Task: estimate the r2SCAN ΔSCF on r2SCAN+rVV10 geometries result for a Sb atom (in C4H11N2Sb; bonded to 2 N, and to O of the surface) of the adsorbed product of the step O-Sb(NMe2)2* + H → O-Sb(NMe2)(NMeCH2)* + H2 (earlier: Sb(NMe2)3 binds at O-H and loses NMe2 as HNMe2) on α-cristobalite SiO2(101) slab with single (Q3) silanols at a coverage of 4.9 nm⁻² (coverage 0.61 per nm²) (remark: not checked against measurements; the product may have lower forms; less sure, as electrons probably drifted into a level that the hole pulls down).
Answer: core-level Sb 3d5/2 binding-energy shift (relative to Sb bonded to 3 N in gaseous Sb(NMe2)3) 0.93 eV and final-state (screening) part of the Sb 3d5/2 shift (relative to Sb bonded to 3 N in gaseous Sb(NMe2)3) -0.64 eV